Simulation summary

When C6H9TlF3NO (space group P21/c, #14) is calculated with rVV10, the bulk modulus B is 15 GPa. When Fe2AlB2 (space group Cmmm, #65) (+2.4% biaxial strain in the (001) plane) is calculated with PBEsol, the largest Al–ligand distance in the first coordination shell is 2.328 Å and the ε_⊥ (normal to the (001) plane) is -2.144 %. When C4H4TlI3N2 (space group P-1, #2) is calculated with rVV10, the E_f is -0.18 eV/atom. We ran HSE06 on RuCo6Ag3 (space group P3m1, #156) and found that its calculated VBM–CBM gap is 0.00 eV. When NbCu2 (space group Immm, #71) is calculated with PET-OMat-S (machine-learned potential) (remark: doubtful: it relaxed to a cell whose proportions differ from the given one's by over 8%; without LO-TO splitting), the highest-frequency Γ mode without LO–TO splitting is 227 cm⁻¹. We ran r2SCAN on Cs2SeS2 (space group Cmc21, #36) (-2% uniaxial strain along [001]) and found that its hole effective mass (harmonic mean over directions) is 3.152 m_0, its ΔE vs. the undeformed cell is 0.907 meV/atom and its uniaxial stress (tension positive) is -0.358 GPa. When C5H4Br2OS2 (space group C2/c, #15) (at 2 GPa) is calculated with DSH, the calculated VBM–CBM gap is 4.21 eV. When Hf3PAs (space group Cmcm, #63) is calculated with optB88-vdW (remark: doubtful: it includes the strain energy of another functional's geometry), the E_f is -0.79 eV/atom. When Mg3Cd2Zn3O8 (space group Cm, #8) is calculated with GLLB-SC, the calculated smallest direct gap is 2.176 eV. We ran HSE12s+SOC on HfTi2Si3 (space group C2/c, #15) and found that its DOS within ~0.4 eV of E_F is 0.309 states/eV per atom. We ran PBEsol on Gd2NiZn3 (space group Pmm2, #25) and found that its DOS within ~0.2 eV of E_F is 0.801 states/eV per atom, its near-E_F spin polarization is 1.11 % and its largest local magnetic moment (spin contribution) is 6.843 μB. We ran BEEF-vdW on Sr2CaLaNi8 (space group R3m, #160) and found that its DOS within ~0.4 eV of E_F is 0.755 states/eV per atom.